DFT results

Q: What does rVV10 give for GaInSTe (No. 164)?
A: The VRH shear modulus G is 13.33 GPa, the Young's modulus E in the Hill approximation is 34.53 GPa, the elastic stiffness c11 is 55.64 GPa, the elastic stiffness c12 is 22.35 GPa, the elastic stiffness c13 is 15.84 GPa and the elastic stiffness c33 is 38.93 GPa.

Q: What does PET-OMat-S (machine-learned potential) give for Cu4Zn2Ge2SeS3Te4 (Cm)?
A: The VRH shear modulus G is 24.85 GPa, the Young's modulus E in the Hill approximation is 64.93 GPa, the highest phonon frequency at q = 0 for the cell used in the calculation is 292.5 cm⁻¹, the Voigt-Reuss-Hill Poisson ratio ν_VRH is 0.306, the longitudinal acoustic velocity (polycrystalline average) is 4.095 km s⁻¹ and the aggregate shear-wave velocity VS is 2.163 km s⁻¹.

Q: What does PET-MAD-S 1.6 (machine-learned potential) give for Cd2Ta8C4AsP (No. 44)?
A: The VRH shear modulus G is 87.59 GPa, the Young's modulus E in the Hill approximation is 222.0 GPa, the highest phonon frequency at q = 0 for the cell used in the calculation is 618.0 cm⁻¹, the energy of mixing ΔE_mix (reference states: Ta4CdC2As and Ta4CdC2P, both in space group P-6m2) is 1.381 meV per atom, the Voigt-Reuss-Hill Poisson ratio ν_VRH is 0.267 and the longitudinal acoustic velocity (polycrystalline average) is 4.632 km s⁻¹.

Task: estimate the MACE-MPA-0 (machine-learned potential) result for Ba3Sb2P (No. 189).
Answer: VRH shear modulus G 16.18 GPa, Young's modulus E in the Hill approximation 41.43 GPa, elastic stiffness c11 51.07 GPa, elastic stiffness c12 23.76 GPa, elastic stiffness c13 20.40 GPa and elastic stiffness c33 51.56 GPa

Task: estimate the MACE-MPA-0 (machine-learned potential) result for ordered Ge3.5Si1.5C3 (No. 8).
Answer: VRH shear modulus G 52.59 GPa, Young's modulus E in the Hill approximation 139.5 GPa, Voigt-Reuss-Hill Poisson ratio ν_VRH 0.327 and empirically estimated Vickers hardness 7.942 GPa

Task: estimate the rVV10 result for SnHfS4 (No. 26).
Answer: VRH shear modulus G 19.39 GPa, Young's modulus E in the Hill approximation 49.50 GPa and Voigt-Reuss-Hill Poisson ratio ν_VRH 0.277

Q: What does PBEsol give for GaKPH (No. 156)?
A: The VRH shear modulus G is 26.34 GPa, the Young's modulus E in the Hill approximation is 64.45 GPa, the elastic stiffness c11 is 106.0 GPa and the elastic stiffness c12 is 28.31 GPa.

Task: estimate the PET-OMat-S (machine-learned potential) result for AlCoRhRu (No. 156).
Answer: VRH shear modulus G 96.33 GPa, Young's modulus E in the Hill approximation 247.6 GPa, elastic stiffness c11 313.5 GPa, elastic stiffness c12 117.9 GPa, elastic stiffness c13 123.5 GPa and elastic stiffness c33 377.6 GPa

Task: estimate the PBEsol result for Ga3PAsSb (Cmc21).
Answer: VRH shear modulus G 40.21 GPa, Young's modulus E in the Hill approximation 100.4 GPa, Voigt-Reuss-Hill Poisson ratio ν_VRH 0.248, empirically estimated Vickers hardness 6.072 GPa and longitudinal acoustic velocity (polycrystalline average) 4.835 km s⁻¹

Q: What does PET-OMat-S (machine-learned potential) give for PdFeZr2 (No. 123) (remark: doubtful: it relaxed to a cell whose proportions differ from the given one's by over 8%)?
A: The VRH shear modulus G is 25.28 GPa, the Young's modulus E in the Hill approximation is 71.10 GPa, the elastic stiffness c11 is 155.4 GPa, the elastic stiffness c12 is 88.77 GPa, the elastic stiffness c13 is 128.9 GPa and the elastic stiffness c33 is 183.1 GPa.

Task: estimate the EAM (force field) result for Cu2Co8Ni (C2/m).
Answer: VRH shear modulus G 64.08 GPa, Young's modulus E in the Hill approximation 170.6 GPa, highest phonon frequency at q = 0 for the cell used in the calculation 297.1 cm⁻¹, Voigt-Reuss-Hill Poisson ratio ν_VRH 0.332, longitudinal acoustic velocity (polycrystalline average) 5.366 km s⁻¹ and aggregate shear-wave velocity VS 2.694 km s⁻¹

Q: What does MACE-MPA-0 (machine-learned potential) give for GaScMg (No. 194)?
A: The VRH shear modulus G is 34.05 GPa, the Young's modulus E in the Hill approximation is 86.70 GPa, the elastic stiffness c11 is 116.3 GPa, the elastic stiffness c12 is 59.06 GPa, the elastic stiffness c13 is 19.72 GPa and the elastic stiffness c33 is 144.1 GPa.